Calculated properties

## monoclinic Mg<sub>6</sub>TeS<sub>5</sub> in C2/m, monoclinic
HSE results
magnetization M: 0.0 μB per atom

## hexagonal lithium chloride in P6<sub>3</sub>mc, hexagonal
HSE results
calculated E<sub>g</sub> (direct): 7.41 eV
lab value: LiCl (rock salt, Fm-3m): band gap = 9.4 eV (mostly low-temperature values)

## monoclinic La<sub>2</sub>Fe<sub>2</sub>Si<sub>2</sub>N in C2/m, monoclinic
r²SCAN results
calculated energy gap: 0.0 eV

## β-SrCN2 in R-3m
r²SCAN results
bulk modulus: 62 GPa

## MnGaGeO5 in Pnnm
r2SCAN+U results
G: 57 GPa
modulus of elasticity: 147 GPa

## trigonal LiTiSe<sub>2</sub> in P-3m1, trigonal
LDA results
calculated density: 5.19 g/cm3
energy above the convex hull of competing phases: -7 meV/atom
density of states at the Fermi energy: 0.57 per eV per atom

## monoclinic LaY<sub>3</sub>Se<sub>6</sub> in P2<sub>1</sub>/m, monoclinic
perturbation theory (r2SCAN) results
ion-clamped dielectric constant passed to AMSET: 7.2

## orthorhombic ordered MgTe<sub>0.75</sub>Se<sub>0.25</sub> in Pmn2<sub>1</sub>, orthorhombic, gap: G0W0, wavelength: 589, thickness: 30
r2SCAN with independent particles and G0W0's gap results
polarization-dependent absorption edge shift: 0.03 eV
α at λ = 589 nm: 0.00 per μm
maximum theoretical power conversion efficiency (PCE) of a solar absorber layer 30 nm thick: 0.0 %
independent-particle electronic dielectric constant: 4.52
Abbe number: 19.5

## triclinic TeSe in P1, triclinic
HSE results
calculated E<sub>g</sub> (direct): 1.09 eV
calculated band gap with SOC: 0.86 eV
lab value: Se0.5Te0.5 (alloy, P3121): optical gap = 0.75 eV (approximate, nominal composition, optical absorption)

## CdZnSeS in I212121
HSE results
κ<sub>L</sub> along a at 300 K (HSE06, BTE): 8.44 W/m·K
BTE-calculated LTC along the b axis at 300 K using HSE06: 8.13 W/m·K
lattice part of the thermal conductivity parallel to c at 300 K (Boltzmann transport theory, HSE06 hybrid DFT): 7.37 W/m·K
phonon mean free path at 50% cumulative lattice thermal conductivity at 300 K (BTE, HSE06): 195.3 nm
average lattice thermal conductivity without isotope scattering at 300 K from the Boltzmann transport equation using HSE06: 8.15 W/m·K
proportion of heat-carrying phonon scattering due to 4-phonon interactions at 300 K (Peierls-Boltzmann equation, HSE06 hybrid functional): 14.8 %

## hexagonal LiSrLaF<sub>6</sub> in P-6, hexagonal
HSE results
cell volume per atom: 14 A^3/atom

## Cd2FeSbO6 in R3
r²SCAN results
magnetization M: 0.0 μB per atom

## rhombohedral Y<sub>6</sub>Se<sub>2</sub>S<sub>3</sub> in R-3m, rhombohedral
r2SCAN+rVV10 results
remark: the magnetic order is undecided
maximum magnetic moment on an individual atom: 0.19 μB
magnetisation μ<sub>0M</sub>: 0.05 T
Fermi-level spin polarization magnitude: 17 %
energy change from FM to the most stable non-FM ordering: 2 meV per magnetic atom

## monoclinic Mn<sub>5</sub>O<sub>8</sub> in C2/m, monoclinic
r2SCAN+rVV10 results
remark: without scattering by spins
lattice thermal conductivity along the a axis at 300 K from the Boltzmann transport equation with r2SCAN: 10.35 W/m·K
component of the lattice thermal conductivity tensor along b at 300 K (DFT-r2SCAN, BTE): 14.64 W/m·K
c-axis lattice thermal conductivity at 300 K from the Boltzmann transport equation with r2SCAN: 15.39 W/m·K
mean κ<sub>lat</sub> at 300 K with no phonon–isotope scattering (r2SCAN phonon BTE): 13.09 W/m·K
max. principal κ<sub>L</sub> (300 K, BTE, r2SCAN): 15.47 W/m·K

## orthorhombic LaFeSi<sub>2</sub> in Cmcm, orthorhombic
r²SCAN results
magnetization M: 0.0 μB per atom

## CdZn2Te3 in Imm2
r²SCAN results
cell volume per atom: 31 A^3/atom

## tetragonal Ti<sub>5</sub>ON<sub>4</sub>(001) in I4/m, tetragonal
r²SCAN results
work function Φ: 2.6 eV

## rhombohedral Zr<sub>2</sub>Nb<sub>2</sub>C<sub>3</sub>N in R-3m, rhombohedral
r²SCAN results
bulk modulus: 277 GPa

## cubic AcBi in Fm-3m, cubic, temperature: 300, mass of: Bi, mass: 74.9
Boltzmann equation in PET-OMat, on a structure that the potential relaxed and DFT didn't, with Bi's mass set to 74.9 results
remark: without scattering by electrons; metallic, and in good metals electrons carry most of the heat; the lattice part leaves out scattering by electrons, so may be too high
κ<sub>lat</sub>,c (300 K, BTE, ML potential, mass substitution on one element): 9.51 W/m·K

## hexagonal TbPdAl in P-62m, hexagonal
r²SCAN results
calculated density: 8.16 g/cm3
energy above the convex hull of competing phases: 11 meV/atom
density of states at the Fermi energy: 0.63 per eV per atom

## B2 ScIr, spin-orbit: if heavy
the bands' velocities (r2SCAN, with PBEsol's spin-orbit correction) results
plasma frequency (r2SCAN, with any SOC correction): 2.85 eV

## orthorhombic La<sub>2</sub>SiN<sub>3</sub> in Cmce, orthorhombic
r²SCAN results
cell volume per atom: 15 A^3/atom

## monoclinic RbAlTi<sub>3</sub>O<sub>8</sub> in Cm, monoclinic
HSE results
calculated energy gap: 4.3 eV

## trigonal SrIr<sub>2</sub>P<sub>2</sub> in P3<sub>2</sub>21, trigonal
HSE results
calculated energy gap: 0.6 eV